Simulation summary

* Si at the Σ5 symmetric tilt grain boundary with [001] tilt axis and (210) GB plane in bcc W, one solute per 0.90 nm² of boundary area: DFT-r2SCAN (remark: this method missed its lab check) E_seg,min (from a bulk W substitutional site, negative if bound) -2.30 eV
* Si-segregated W(001)/TiN(001) coincidence interface, substituting for W 1.5 Å from the interface plane, one solute atom per 0.80 nm², matched at 8:9 surface cells, rotated by 45°, TiN strained by -0.2% and -0.2%: DFT-r2SCAN (remark: not checked against measurements; an idealized interface, with no sites tried inside the TiN) energy of the segregated solute minus that of the solute on a substitutional site in bulk W -1.81 eV